Calculated properties

r2SCAN on HSE06 geometries run on wurtzite AlN (P63mc), Ga on Al's site next to Ti on Al's site, charge 0, spin 1/2, about C1 symmetry, nucleus: Al with 4 N at 1.87 to 1.90 Å, 3.15 Å from the atom with the most spin (remark: the isotropic part lacks core polarization) finished: isotropic component of the aluminum-27 hyperfine interaction = 14.9 MHz, b(²⁷Al) = (A_∥ − A_iso)/2 = 1.17 MHz
PBEsol on HSE06 geometries run on alpha-Al2O3 (R-3c), Re on Al's site, charge +1, spin 3/2, about C3 symmetry, nucleus: Al with 6 O at 1.85 to 1.97 Å, 3.3 Å from the atom with the most spin, mean of 3 alike (remark: the isotropic part lacks core polarization) finished: isotropic component of the aluminum-27 hyperfine interaction = 7.00 MHz, b(²⁷Al) = (A_∥ − A_iso)/2 = 0.83 MHz